Computed values

Crystal & System & Method & Remark & Result \\
\hline
Si(110), with one H on each top Si atom & etch step (*Si)(*SiH)2SiF + HF(g) + NH3(g) → (*SiH)2SiF2 + *SiH + NH3(g) (HF breaking the Si-Si back bond, with NH3 as the proton's relay), 1.25 nm² cell & HSE06-D3(BJ)//r²SCAN+rVV10 with a ωB97M-V cluster correction & not checked against measurements & combined adsorption energy E$_{ads}$ of both molecules in the pre-reaction complex (negative if favourable) -0.86 eV; reaction energy from separated reactants to separated products -1.02 eV; ΔE (separated reactants → adsorbed products) -1.20 eV; E$_{des}$ of the gaseous product 0.19 eV \\
(2×1)-reconstructed Ge(100) with SH/H-capped dimers (one of each per dimer), every SH on the same side of the row & etch step (*Ge)2(*GeH)Ge(SH) + HF(g) + HF(g) → (*Ge)2(*GeH)GeF + HF(g) + H2S(g) (HF replacing SH, with a second HF as the proton's relay), site atom Ge initially bonded to S (2.26 Å) and three Ge (2.45, 2.46, 2.50 Å), 1.28 nm² supercell & RPBE//r²SCAN+rVV10 & not checked against measurements & combined adsorption energy of the two reactant molecules before reaction (negative = exothermic) -0.23 eV \\
hydroxylated rutile SnO2(110), with 4.7 terminal OH and 4.7 bridging OH per nm² & etch step *Sn + *OH + HF(g) + HF(g) → *Sn-F + HF(g) + H2O(g) (HF turning OH into H2O, with a second HF as the proton's relay), 1.29 nm² supercell & HSE06-D3(BJ)//r²SCAN+rVV10 & not checked against measurements; sensitive to the slab's thickness & combined adsorption energy E$_{ads}$ of both molecules in the pre-reaction complex (negative if favourable) -1.17 eV; reaction energy from separated reactants to separated products -0.17 eV; ΔE (separated reactants → adsorbed products) -1.37 eV; energy required to desorb both gaseous products 1.19 eV \\
hydroxylated tetragonal SrTiO$_3$(001), SrO-terminated, with 3.3 OH bridging two Sr and 3.3 lattice OH per nm² & etch step *Ti + *OH + HF(g) + NH3(g) → *Ti-F + H2O(g) + NH3(g) (HF turning OH into H2O, with NH3 as the proton's relay, with its F going to Ti), surface unit cell of 1.21 nm² & HSE06-D3(BJ)//r²SCAN+rVV10 & not checked against measurements; the surface is metastable, as it has a lower form & combined adsorption energy of the two reactant molecules before reaction (negative = exothermic) -1.45 eV; reaction energy from the separated reactants to the separated products 0.27 eV; reaction energy ΔE = E(separated products) − E(separated reactants), best site found -0.22 eV; ΔE$_{rxn}$ (separated reactants → adsorbed products, before desorption) -1.17 eV \\
α-Al$_2$O$_3$(0001) fluorinated to 5.1 terminal F and 5.1 bridging F per nm² & etch step *AlF2 + *O + HF(g) + HF(g) → *AlF2-F + *O-H + HF(g) (HF splitting its H-F bond over AlF2 and O, with a second HF as the proton's relay), 1.37 nm² supercell & r²SCAN+rVV10 & not checked against measurements & combined adsorption energy E$_{ads}$ of both molecules in the pre-reaction complex (negative if favourable) -1.64 eV; reaction energy E$_{rxn}$ (separated reactants to separated products, best of the sites sampled) -0.79 eV \\
β-Si3N4(0001) with 6.0 NH2 and 6.0 NH per nm² & etch step (*N)2(*NH)Si(OH) + H2O(g) + NH3(g) → (*N)2Si(OH)2···*NH2 + NH3(g) (H2O adding across the Si-N back bond (to *NH), with NH3 as the proton's relay), 1.50 nm² cell & HSE06-D3(BJ)//r²SCAN+rVV10 with a CCSD(T) cluster correction & not checked against measurements & combined adsorption energy E$_{ads}$ of both molecules in the pre-reaction complex (negative if favourable) -0.85 eV; reaction energy from separated reactants to separated products 1.28 eV; ΔE (separated reactants → adsorbed products) 0.85 eV \\
Si$_{0.5}$Ge$_{0.5}$(100) with each Si–Ge dimer capped by OH at Si and H at Ge, alternating sides along the row & etch step (*GeH)(*Si)2Si(OH) + H2O(g) + H2O(g) → (*GeH)(*Si)Si(OH)2 + *SiH + H2O(g) (H2O breaking the Si-Si back bond, with a second H2O as the proton's relay), 1.22 nm² surface cell, reaction at Si breaking its 2.36 Å bond, initial-state bond distances 1.66 Å (O), 2.35 Å (Si), 2.36 Å (Si) and 2.47 Å (Ge) & HSE06-D3(BJ)//r²SCAN+rVV10 & not checked against measurements; one random arrangement of the alloy & combined adsorption energy E$_{ads}$ of both molecules in the pre-reaction complex (negative if favourable) -1.25 eV; reaction energy from separated reactants to separated products -0.43 eV; ΔE (separated reactants → adsorbed products) -1.05 eV; E$_{des}$ of the gaseous product 0.63 eV \\
(10$\bar{1}$0) face of α-quartz SiO$_2$ carrying 7.6 vicinal silanol groups per nm² & etch step (*O)3Si(OH) + HF(g) + NH3(g) → (*O)3SiF + H2O(g) + NH3(g) (HF replacing OH, with NH3 as the proton's relay), 1.31 nm² supercell & HSE06-D3(BJ)//r²SCAN+rVV10 & not checked against measurements; a proton is already shared or passed in the adsorbed state & combined adsorption energy E$_{ads}$ of both molecules in the pre-reaction complex (negative if favourable) -1.72 eV \\
chlorinated rutile TiO2(110), with 2.6 terminal Cl and 2.6 bridging Cl per nm² & etch step *TiCl2 + *O + HF(g) + HF(g) → *TiCl2-F + *O-H + HF(g), where F is shared with Ti (HF splitting its H-F bond over TiCl2 and O, with a second HF as the proton's relay), at a site where one Ti atom starts bonded to O at 1.83, O at 1.84, O at 1.96, O at 2.01, Cl at 2.47, Cl at 2.50 Å, 1.15 nm² cell & rev-vdW-DF2//r²SCAN+rVV10 & not checked against measurements; includes the strain of a crowded layer; sensitive to the slab's thickness & combined adsorption energy of the two reactant molecules before reaction (negative = exothermic) -1.58 eV \\